When La2CuCoO6 (P2_1/c, No. 14) is calculated with r2SCAN, the net spin moment is 0.00 Bohr magnetons per atom.

We ran r2SCAN on ThSi (Cmcm, No. 63) and found that its K0 is 100 GPa.

We ran r2SCAN on Pt2FeGa (I4/mmm, No. 139) and found that its shear elastic modulus is 70 GPa and its tensile modulus is 190 GPa.

When the SrBeSi(11-24) surface (P6_3/mmc, No. 194) is calculated with r2SCAN, the E_vac − EF is 3.26 eV.

When La2AlGeO6 (C2/m, No. 12) is calculated with r2SCAN, the net spin moment is 0.00 Bohr magnetons per atom.

When the Zr14N15(0001) surface (P-3m1, No. 164) is calculated with r2SCAN (remark: on (0001), O next to Zr, H to N and Zr), the r2SCAN E_act for surface dissociation of H2O (gas-phase initial state) is 0.06 eV, the DFT-r2SCAN reaction barrier for H2O dissociation from the adsorbed molecular precursor is 0.46 eV and the r²SCAN transition state energy for dissociative chemisorption of H2O is 0.06 eV.

When LaPdSe (P4/nmm) is calculated with r2SCAN, the shear elastic modulus is 19 GPa and the tensile modulus is 52 GPa.

When Zr2CuSi2PSe (P4/nmm, No. 129) is calculated with r²SCAN+rVV10, the volume per atom is 16.6 Å^3/atom.

When SrCaN (R-3m, No. 166) is calculated with vdW-DF-cx, the heat of formation is -0.77 eV atom⁻¹.

We ran r2SCAN on LiRhAl2 (R-3m, No. 166) and found that its shear elastic modulus is 75 GPa and its tensile modulus is 186 GPa.

When K2MgMo3O8 (R3m) is calculated with r2SCAN, the net spin moment is 0.00 Bohr magnetons per atom.

When Sr15Ti16SnO48 (R3, No. 146) is calculated with HSE06, the volume per atom is 11.9 Å^3/atom.

We ran r2SCAN on NiTi4O10 (I41/a) and found that its K0 is 187 GPa.

When the Zr5Sb3O(11-22) surface (P6_3/mcm, No. 193) is calculated with r2SCAN, the surface energy per unit area is 0.96 J/m^2.

We ran r2SCAN on DyYGaAlO6 (P-1, No. 2) (remark: 4f levels left out) and found that its calculated band gap is 5.69 eV.

When Fe2Cr3O12 (P2_1/c, No. 14) is calculated with r²SCAN+U+rVV10, the shear elastic modulus is 30 GPa and the tensile modulus is 69 GPa.

We ran r²SCAN+rVV10 on the KCoGa6(103) surface (P4/mmm, No. 123) and found that its surface energy per unit area is 0.90 J/m^2.

Experiment gives MgSe (zinc blende, F-43m) a band gap of 4.05 eV (300 K). We ran HSE06 on rock-salt MgSe (Fm-3m) and found that its calculated Eg^dir is 3.59 eV.

When CsRh4GeSiAs (P4/nmm) is calculated with r2SCAN, the heat of formation is -0.64 eV atom⁻¹.

We ran HSE06 on BaLa2O4 (P1, No. 1) and found that its calculated band gap is 4.54 eV.

When the (100) surface of Y12AgNb3O28 (P2) is calculated with r2SCAN, the surface energy per unit area is 1.11 J/m^2.

In experiments on As2O5 (amorphous), the density is 4.32 g/cm³ (298 K). We ran HSE06 on As2O5 (C2/c, No. 15) and found that its calculated Eg^dir is 4.43 eV, its calculated energy gap including spin-orbit interaction is 4.31 eV, its density is 4.45 g/cm3 and its E_hull (compound itself excluded from the hull) is 82 meV/atom.

We ran r2SCAN on the BeAl2C2(11-20) surface (R3m, No. 160) and found that its surface energy per unit area is 1.99 J/m^2.

We ran r2SCAN on the Cr2B(112) surface (I4/mcm, No. 140) (treated as non-magnetic) and found that its surface energy per unit area is 3.79 J/m^2.